Calculated properties

non-crystalline In-Ga oxide of metal composition In:Ga = 2:1, O atom (bonded to 3 In; 3.03 Å from the defect) at an O vacancy holding one H (charge +1; as H on metal; the missing O was bonded to 4 In; nearest metals In at 2.0 Å, In at 2.2 Å, In at 2.3 Å, In at 2.6 Å and In at 3.6 Å) | r²SCAN (remark: not checked against measurements; a learned potential made the glass; without the cell's charged background, about 0.2 eV higher per unit of positive charge; with the core hole its sign may differ) | initial-state O 1s binding energy relative to the average for oxygen in the defect-free film: -0.59 eV | initial-state contribution to the O 1s binding energy shift, referenced to the same atom with no defect present: 0.22 eV
amorphous In-Ga oxide (In:Ga = 1:2), O atom (bonded to 1 In and 2 Ga; 2.74 Å from the defect) at an O vacancy holding two H (charge 0; as two H on metals; the missing O was bonded to 2 Ga; nearest metals Ga at 1.7 Å, Ga at 1.9 Å, Ga at 2.6 Å, In at 3.4 Å and In at 3.5 Å) | r²SCAN (remark: not checked against measurements; a learned potential made the glass; includes a lasting rearrangement of the glass; with the core hole its sign may differ) | initial-state O 1s binding energy relative to the average for oxygen in the defect-free film: 0.19 eV | initial-state contribution to the O 1s binding energy shift, referenced to the same atom with no defect present: 0.13 eV
non-crystalline Ga-Zn oxide of metal composition Ga:Zn = 1:1, O atom (bonded to 2 Ga and 1 Zn; 3.58 Å from the defect) at an O vacancy with one H 2.4 Å away (charge -1; as H on metal; the missing O was bonded to 1 Ga and 2 Zn; the metals nearest to the vacant site are Ga at 1.4 Å, Zn at 1.6 Å, Zn at 1.7 Å, Ga at 3.3 Å and Ga at 3.4 Å) | r²SCAN (remark: not checked against measurements; a learned potential made the glass; metals trap two of the electrons; without the cell's charged background, about 0.2 eV higher per unit of positive charge; with the core hole its sign may differ) | initial-state O 1s binding energy relative to the average for oxygen in the defect-free film: -0.23 eV | initial-state contribution to the O 1s binding energy shift, referenced to the same atom with no defect present: -0.13 eV
amorphous oxide with a metal composition of In:Ga:Zn = 2:1:3, O atom (bonded to 4 Zn; 3.41 Å from the defect) at an O vacancy holding one H (charge +1; as H on metal; the missing O was bonded to 2 In and 2 Zn; nearest metals Zn at 2.0 Å, In at 2.3 Å, In at 2.3 Å, Zn at 3.0 Å and Zn at 3.1 Å) | r²SCAN (remark: not checked against measurements; a learned potential made the glass; without the cell's charged background, about 0.2 eV higher per unit of positive charge; with the core hole its sign may differ) | initial-state O 1s binding energy relative to the average for oxygen in the defect-free film: 0.59 eV | initial-state contribution to the O 1s binding energy shift, referenced to the same atom with no defect present: 0.13 eV
amorphous oxide with a metal composition of In:Ga:Zn = 3:2:1, O atom (neighbours Ga at 1.82 Å (which has 4 O), In at 2.11 Å (5 O), In at 2.12 Å (6 O); 2.75 Å from the defect) at an O vacancy (charge +2; the missing O was bonded to 1 In and 2 Ga; nearest metals In at 2.2 Å, Ga at 2.4 Å, Ga at 3.2 Å, In at 3.7 Å and Ga at 3.8 Å) | r²SCAN (remark: not checked against measurements; a learned potential made the glass; without the cell's charged background, about 0.2 eV higher per unit of positive charge; with the core hole its sign may differ) | initial-state O 1s binding energy relative to the average for oxygen in the defect-free film: 0.00 eV | initial-state contribution to the O 1s binding energy shift, referenced to the same atom with no defect present: 0.44 eV
amorphous oxide with a metal composition of In:Ga:Zn = 3:1:1, O atom (bonded to 2 In and 1 Ga; 2.94 Å from the defect) at an O vacancy holding one H (charge +1; as H on metal; the missing O was bonded to 3 In and 1 Zn; nearest metals In at 2.1 Å, In at 2.2 Å, Zn at 2.6 Å, In at 2.7 Å and Zn at 2.9 Å) | r²SCAN (remark: not checked against measurements; a learned potential made the glass; without the cell's charged background, about 0.2 eV higher per unit of positive charge; with the core hole its sign may differ) | initial-state O 1s binding energy relative to the average for oxygen in the defect-free film: -0.30 eV | initial-state contribution to the O 1s binding energy shift, referenced to the same atom with no defect present: 0.05 eV
non-crystalline In-Ga oxide of metal composition In:Ga = 1:5, O atom (bonded to 2 Ga; to 3 Ga without the defect; 1.68 Å from the defect) at an O vacancy with two H 4.2 and 7.2 Å away (charge +2; as one H on metal and a hydroxyl; the missing O was bonded to 3 Ga; the metals nearest to the vacant site are Ga at 1.9 Å, Ga at 2.2 Å, Ga at 2.3 Å, Ga at 3.0 Å and Ga at 3.0 Å) | r²SCAN (remark: not checked against measurements; a learned potential made the glass; without the cell's charged background, about 0.2 eV higher per unit of positive charge; with the core hole its sign may differ) | initial-state O 1s binding energy relative to the average for oxygen in the defect-free film: 0.26 eV | initial-state contribution to the O 1s binding energy shift, referenced to the same atom with no defect present: 0.26 eV
non-crystalline In-Zn oxide of metal composition In:Zn = 2:1, O atom (bonded to 1 In and 3 Zn; 3.87 Å from the defect) at interstitial H (charge -1; as a hydroxyl; nearest metals Zn at 2.5 Å, In at 2.5 Å, Zn at 2.5 Å, In at 2.9 Å and Zn at 3.1 Å) | r²SCAN (remark: not checked against measurements; a learned potential made the glass; it may ionize in a larger cell; metals trap two of the electrons, and in HSE06 such forms are almost never as stable as charge +1; without the cell's charged background, about 0.2 eV higher per unit of positive charge; with the core hole its sign may differ) | initial-state O 1s binding energy relative to the average for oxygen in the defect-free film: -0.23 eV | initial-state contribution to the O 1s binding energy shift, referenced to the same atom with no defect present: 0.21 eV